Calculated properties

A surface Si atom (bonded to F and 3 O, and to N of the adsorbate; 1.4 Å below the adsorbate-free surface's top heavy atom) beside intact adsorbed 1,2,4-triazole on am-SiO2 with a surface F concentration of 4.1 at./nm² (adsorption density 0.69 nm⁻²) was studied in PBEsol ΔSCF on r²SCAN+rVV10 geometries (remark: its lab check passed, but had no case like this; one small patch, and a learned potential made the glass; the surface is metastable, as it has a lower form), where its Si 2p3/2 BE (vs. E_vac of the adsorbate-free surface, one-point calibration to experiment) equals 109.25 eV and its Si 2p3/2 BE shift from the substrate signal equals 0.00 eV.

a shorted capacitor of polar (Pca21) Hf0.5Zr0.5O2 (001) between Mo(110) electrodes (8 cation planes thick, ordered alloy, bcc Mo strained to fit the film, abrupt single-domain model, polarization counted from cubic fluorite, with Pt in place of the metal of the electrode's first plane at its top interface, at the top electrode) was studied in TASK on r²SCAN+rVV10 geometries (remark: the same calculation in r2SCAN+rVV10 missed its lab check; an electrode reconstructed; includes any change in the interface's bonding), where its Φ_n(P away from electrode) − Φ_n(P toward electrode) equals -1.08 eV.

Within PBE0-D3(BJ)/SMD//B3LYP-D4, water attack that cleaves the Nb–N bond of the oxidized niobium nitride surface model NbO(OH)2-NHNbO(OH)2 in an aqueous medium (hydrolysis in pure water, 3 additional explicit water molecules) (remark: this method missed its lab check; the change with temperature is unreliable; the metal has fewer neighbors than in many solids, so may react far more easily than its film; the metal may hold too few waters; ωB97M-V's barriers on metals are below measured ones; forms with a further bridge, which can be much lower, were left out) is found to have a lg(k/s⁻¹) per bond from Eyring theory in pure H2O at 80 °C of 9.1 and a lg(k/s⁻¹) per bond from Eyring theory in pure H2O at 160 °C of 9.9.

The reaction Ge-S + HBr → Ge-Br + H-S of one molecule with one Ge-S bond in non-crystalline GeS2 (attack on Ge bonded to 4 S, cleaving one typical 2.21 Å bond to S that bridges 2 Ge at 98°) was studied in r²SCAN on r²SCAN+rVV10 geometries (remark: barely checked against measurements; a learned potential made the glass; probably about 0.2 eV too low, to judge by coupled cluster on molecules; leaves out any barrier to the bond's final parting), where its relative TS energy ΔE_TS (w.r.t. the gas-phase reactant and guest-free glass) equals 1.42 eV and its E_act with respect to the molecule's most favorable state next to the bond equals 0.69 eV.

Within HSE06, a Ta substitutional on Hf complexed with the N interstitial (Ta_Hf–N_i) in monoclinic HfO2 (P21/c) (charge -3, spin 1/2, about C1 symmetry, nucleus: Hf with 7 O at 2.06 to 2.20 Å, 3.38 Å from the atom with the most spin) (remark: hardly checked against measurements for such a metal; the isotropic part lacks core polarization) is found to have an A_iso(¹⁷⁷Hf) of 9.62 MHz and an axial part (A∥ − A_iso)/2 of the ¹⁷⁷Hf hyperfine tensor of 0.43 MHz.

Within rev-vdW-DF2, SiFN(CH3)2 on (131)-oriented C54 TiSi2 with a mixed Si/Ti terminating layer (crystal axes chosen so that a < b < c) is found to have a Si-F bond length of the adsorbed species of 1.74 Å.

Ir on Zr's site in monoclinic ZrO2 (P21/c) (charge -2, spin 1/2, about C1 symmetry, nucleus: Zr with 7 O at 2.05 to 2.34 Å, 3.63 Å from the atom with the most spin) was studied in r²SCAN on HSE06 geometries (remark: this charge is never the stable one), where its Voronoi spin population of the atom equals 0.008 electrons.

Within HSE06 on r²SCAN geometries, a Ga atom (bonded to 4 O; 2.27 Å from the defect) at an O vacancy with one H 2.5 Å away (charge -1; as H on metal; the missing O was bonded to 2 Ga and 2 Zn; the metals nearest to the vacant site are Zn at 1.6 Å, Ga at 2.1 Å, Ga at 2.2 Å, Zn at 2.4 Å and Ga at 3.6 Å) in amorphous gallium-zinc oxide (2:1 Ga:Zn) (remark: such values missed their lab check; a learned potential made the glass; metals trap two of the electrons; the sign means little, as η is near 1) is found to have a quadrupole interaction constant C_Q of the ⁷¹Ga nucleus of 11.2 MHz.

Within r²SCAN, an O atom (bonded to 1 Ga and 2 Zn; 2.96 Å from the defect) at interstitial H (charge -1; as a hydroxyl; nearest metals Zn at 2.5 Å, Zn at 2.6 Å, Ga at 2.7 Å, Zn at 2.7 Å and Ga at 2.7 Å) in amorphous Ga-Zn oxide (Ga:Zn = 1:2) (remark: such values missed their lab check; a learned potential made the glass; metals trap two of the electrons, and in HSE06 such forms are almost never as stable as charge +1; includes a lasting rearrangement of the glass) is found to have a C_Q(¹⁷O) of -3.75 MHz and an electric field gradient asymmetry parameter of 0.87.

Within binary-encounter-Bethe (BEB) theory on G0W0 levels//ωB97X-D3(BJ), gaseous P(SiH3) (name: (silyl)phosphorus) (remark: not checked against measurements) is found to have a rate coefficient for ionization by electron impact (Maxwell–Boltzmann distribution, k_BT_e = 2 eV) of 3.4e-16 m³/s, a rate coefficient for ionization by electron impact (Maxwell–Boltzmann distribution, k_BT_e = 3 eV) of 2.7e-15 m³/s, a rate coefficient for ionization by electron impact (Maxwell–Boltzmann distribution, k_BT_e = 5 eV) of 1.6e-14 m³/s and a rate coefficient for ionization by electron impact (Maxwell–Boltzmann distribution, k_BT_e = 10 eV) of 7.4e-14 m³/s.

Within r²SCAN+rVV10, a shorted metal/ferroelectric/metal capacitor with a tetragonal PbTiO3 (001) film (space group P4mm) between a SrO-ended SrRuO3(001) bottom contact and an Ir(001) top contact (TiO2-ended film 17 cation planes thick, cubic perovskite SrRuO3 and fcc Ir in-plane matched to the film, abrupt single-domain, polarization pointing down, plane numbering increasing along P) (remark: not checked against measurements) is found to have an avg. cation Bader charge, cation plane no. 13 of 2.29 e, an avg. cation Bader charge, cation plane no. 14 of 1.43 e, an avg. cation Bader charge, cation plane no. 15 of 2.28 e, an avg. cation Bader charge, cation plane no. 16 of 1.42 e and an avg. cation Bader charge, cation plane no. 17 of 2.26 e.

Within HSE06 on r²SCAN geometries, cleavage fracture on (100) planes in AlN (F-43m) (fracture surfaces ending in N and Al layers respectively, originally 1.09 Å apart) (remark: not checked against measurements; may be of another magnetic state; may depend on the slab's thickness) is found to have a Griffith work of fracture after relaxation in a 1×1 in-plane cell (both fracture surfaces together) of 11.34 J/m^2.

AlP (F-43m) with Be on 6.25% of the Al sites (1.5×10²¹ cm⁻³) (periodic array of neutral dopants, at the undoped r2SCAN lattice, no spin-orbit coupling) was studied in r²SCAN (remark: the same calculation in HSE06 missed its lab check), where its Drude effective mass for an equal density of holes in the rigid bands of the undoped host equals 0.666 m_0 and its bare plasma frequency ω_p of the pristine host under rigid-band p-type doping to the same carrier density equals 1.77 eV.

Within ωB97M-V//r²SCAN+rVV10, the ligand transfer Cl* + CH3COOH → CH3COO* + HCl, which hands CH3COO to a top Ni atom (originally bonded to 5 Cl) on NiCl2(10-14) (1.44 nm² supercell) (remark: not checked against measurements) is found to have an adsorption energy before reaction (negative if bound) of -1.02 eV, a reaction energy from the separated reactants to the separated products of 0.22 eV, a reaction energy with products still adsorbed, relative to the separated reactants of 0.06 eV and a product desorption energy of 0.17 eV.

The etch step (*C)2(*CF)CF + F(g) → (*C)2CF2 + *CF• (F• breaking the C-C dimer bond) on diamond(100)-(2×1) with F on both atoms of every dimer, one each (1.01 nm² supercell) was studied in transition-state theory on rev-vdW-DF2//r²SCAN+rVV10 (remark: r2SCAN+rVV10 missed its lab check on barriers; semilocal DFT tends to lower or remove radicals' barriers), where its lg(r/s⁻¹) per free surface site at 25 °C, starting from the gas at a pressure of 1 Torr equals -30.4, its lg(r/s⁻¹) per free surface site at 250 °C, starting from the gas at a pressure of 1 Torr equals -15.7, its lg(r/s⁻¹) per free surface site at 600 °C, starting from the gas at a pressure of 1 Torr equals -7.9, its log10 of the rate constant (s⁻¹) from the adsorbed state at 25 °C equals -25.3 and its log10 of the rate constant (s⁻¹) from the adsorbed state at 250 °C equals -9.6.

Within HSE06, Cu on a lattice site (Cu_Ge) in Ge (at the measured lattice, charge -1, spin 1, about C3v symmetry, nucleus: Ge with 4 Ge at 2.45 Å, 6.2 Å from the atom with the most spin, mean of 3 alike) (remark: the ground state is unsure; probably depends on the cell's size; sensitive to the k-mesh) is found to have a Voronoi spin population of the atom of 0.019 electrons, a site-projected net spin of s character (PAW sphere) of 0.001 electrons and a N_p↑ − N_p↓ in the atom's PAW sphere of 0.012 electrons.

the elementary step SiH(CH3)3* → Si(CH3)3* + H* on Cl-covered Ir(111) with 7.8 preadsorbed Cl atoms per nm² (supercell area of 1.03 nm²) was studied in harmonic transition-state theory on rev-vdW-DF2 (remark: this method missed its lab check on clean surfaces' barriers; the search may have missed a lower arrangement of the layer; may be too fast, as any rise to the separated fragments isn't counted), where its log10 of the rate constant of the forward reaction in s⁻¹ at 200 °C equals 6.4, its log10 of the rate constant of the forward reaction in s⁻¹ at 300 °C equals 7.1 and its log10 of the rate constant of the forward reaction in s⁻¹ at 400 °C equals 7.5.

Within r²SCAN + one-dimensional multiphonon theory with HSE06 coupling, Mg on Al's site in α-Al2O3 (R-3c) (net spin 1 μB at charge 0 and 0 μB at charge -1) (remark: depends on the cell's size; from an extrapolated curve; near or past the s-wave limit, so it only shows fast capture; such values missed their lab check badly, and real capture can be far faster) is found to have a direct multiphonon-emission cross section for valence-band hole capture at 300 K, q = -1 of 9.4e-15 cm².

An O atom (bonded to 2 Ga and 2 Zn at 1.90 to 2.32 Å) in amorphous phase of In-Ga-Zn-O with 1:3:6 cation stoichiometry (pristine, quenched model 8) was studied in r²SCAN with semicore states (remark: such values missed their lab check; a learned potential made the glass), where its C_Q(¹⁷O) equals -3.95 MHz.

Within r²SCAN+rVV10, the reaction Zn-O + H2 → Zn-H + H-O of one molecule with one Zn-O bond in non-crystalline Zn2SiO4 (one typical site: 1.87 Å bond, attacked Zn with 4 O neighbors, leaving O with 1 Si and 2 Zn neighbors, angles to the bond 111° and 127°) (remark: a learned potential made the glass; reducing the cations instead may be far more favourable) is found to have a zero-point energy correction to the transition-state energy relative to the free gas and the empty glass of 0.12 eV and a ZPVE contribution to the reaction energy ΔE_r (w.r.t. the gas-phase reactant and guest-free glass) of 0.22 eV.

Within LAK on r²SCAN geometries, an O atom (bonded to 1 In, 1 Ga and 2 Zn; 3.12 Å from the defect) at an O vacancy holding two H (charge +2; as one H on metal and a hydroxyl; the missing O was bonded to 2 In and 2 Zn; nearest metals Zn at 1.9 Å, In at 2.2 Å, In at 2.5 Å, Zn at 2.6 Å and Ga at 3.3 Å) in amorphous phase of In-Ga-Zn-O with 1:1:2 cation stoichiometry (remark: such values missed their lab check; a learned potential made the glass) is found to have a C_Q(¹⁷O) of -2.49 MHz.

An Al substitutional on Ge complexed with the H interstitial (Al_Ge–H_i) in alpha-quartz GeO2 (P3121) (charge +1, spin 1/2, about C1 symmetry, nucleus: Al with 4 O at 1.69 to 1.82 Å, part of the defect, 1.82 Å from the atom with the most spin) was studied in DD-PBE0 on HSE06 geometries (remark: HSE06, which gave the structure, may spread the hole too far), where its ²⁷Al C_Q equals -16.6 MHz and its Voronoi spin population of the atom equals -0.012 electrons.

The reaction Si-OH + H2S → Si-SH + H2O of one molecule with one Si-OH bond in amorphous SiO2 with one OH group to six Si (modelled as Si36O75H6) (mean over 3 typical bonds) was studied in PBE0-D3(BJ) on r²SCAN+rVV10 geometries (remark: the same calculation in r2SCAN+rVV10 missed its lab check on reaction energies; the glass is a bond-switching model), where its ΔE_rxn (vs. free molecule + empty glass, by-product removed to the gas phase, negative = favourable) equals 0.57 eV.

The F interstitial (F_i) in Nb4N3 (I4/mmm) (F on the N site with the host atom pushed off it, p(HF) = p(H2) = 1 bar, assuming no compound formation) was studied in r²SCAN (remark: not checked against measurements; the lowest interstitial has a host atom off its site, which may take a high barrier to reach), where its common logarithm of the equilibrium F-to-host atom ratio in solid solution at 100 °C equals -25.9, its common logarithm of the equilibrium F-to-host atom ratio in solid solution at 400 °C equals -16.2 and its common logarithm of the equilibrium F-to-host atom ratio in solid solution at 800 °C equals -11.6.